First-principles data

* TaNb2Sn in Ama2: DFT (r2SCAN) volume 19 A^3/atom
* Cs6Br3ClF2 in C2/m: r²SCAN+rVV10 volume 38 A^3/atom